ZrMo3N4 (P-3m1); PET-OMAD-S (machine-learned potential) (remark: without LO-TO splitting); highest zone-center phonon frequency: 964 cm⁻¹